{"compound": "Li2InVF6", "space_group": "P1", "method": "r2SCAN+U shifted to the HSE06 gap", "direct absorption onset at α = 1 μm⁻¹ [eV]": 3.39, "calculated E_onset − Eg [eV]": 0.13, "direct absorption onset at α = 10 μm⁻¹ [eV]": 6.08, "absorption coefficient at 589 nm from direct transitions [per μm]": 0.00, "limiting efficiency of a 0.5-micrometre-thick solar cell based on the direct absorption spectrum [%]": 0.5}